DFT results

Task: estimate the HSE06 result for Gd2MgZrO6 (R3).
Answer: theoretical energy gap 6.1 eV

Q: What does HSE06 give for Li8Hf3TiN8 (P-1)?
A: The theoretical energy gap is 2.7 eV.

Task: estimate the r²SCAN result for NaZr3Se6 (P-31m).
Answer: theoretical energy gap 0.0 eV

Q: What does G0W0 with spin-orbit coupling give for Cs2Cd2O3 (P21/c)?
A: The theoretical energy gap is 2.3 eV.

Q: What does r²SCAN give for Hf2CN (Fd-3m)?
A: The theoretical energy gap is 0.0 eV.

Q: What does r2SCAN+U give for Ca3VO4 (Pm-3m)?
A: The theoretical energy gap is 3.2 eV.

Q: What does r²SCAN give for Zn6In2AlAs3Se6 (Imm2)?
A: The theoretical energy gap is 1.4 eV.

Task: estimate the r2SCAN+rVV10 result for In2TeSe4 (C2/m).
Answer: theoretical energy gap 0.9 eV

Q: What does HSE06 give for LiInHfZrS6 (C2)?
A: The theoretical energy gap is 2.0 eV.

Q: What does HSE06 give for Cs2LiMgAsSe (C2/m)?
A: The theoretical energy gap is 2.3 eV.

Q: What does HSE06 with spin-orbit coupling give for Pb6Y2HfSn2Te13 (P-1)?
A: The theoretical energy gap is 0.9 eV.

Q: What does r²SCAN give for SrY2Ge4O12 (P4/nbm)?
A: The theoretical energy gap is 4.1 eV.